According to r2SCAN meta-GGA, ordered K0.2Li0.8I (space group I-4) has a density of 3.13 g/cm³, an energy above competing phases of 38 meV/atom and a cohesive energy of 2.76 eV/atom.
At the r2SCAN+U level, Al3Li3Ni4O10 (space group Pm) shows a density of 4.75 g/cm³ and an energy above competing phases of 45 meV/atom.
At the r2SCAN meta-GGA level, Hf6Ni16Si7 (space group Fm-3m) shows a density of 10.10 g/cm³, an energy above competing phases of -96 meV/atom, a cohesive energy of 5.80 eV/atom and a states at Fermi level of 0.50 per eV per atom.
At the DFT (PBE) level, Ni5P (space group Cmcm) shows a density of 8.18 g/cm³, an energy above competing phases of 24 meV/atom, a cohesive energy of 4.82 eV/atom and a states at Fermi level of 0.86 per eV per atom.